Compound & Symmetry & Method & Average distance from Si to its 6 nearest neighbors [Å] \\
\hline
Ta3Nb2Si2C3 & Imm2 & PBEsol & 2.464 \\
Sn2SiGeSe8 & P-1 & PBEsol & 2.514 \\